First-principles data

| compound | space group | system | theory | result |
|---|---|---|---|---|
| HfTi₃O₈ | Cm | -2.4% biaxial strain in the (001) plane | DFT-PBEsol | longest Ti bond length in the first coordination shell 2.122 angstrom; lattice strain perpendicular to the (001) planes 2.065 % |
| CdSiSb₂ | P4/mmm | - | SevenNet-0 (machine-learned potential) | volume 24.3 A^3/atom |
| Ge₂PbC₃ | P3m1 | - | r2SCAN+D3(BJ) | volume 14.4 A^3/atom |
| WTe₂ | - | 2D sheet | DFT (r2SCAN) | ⟨dNN⟩ 2.727 angstrom; thickness excluding van der Waals radii 3.585 angstrom; cell length a 3.560 angstrom; average distance from the Te site to its 3 nearest neighbors 2.727 angstrom |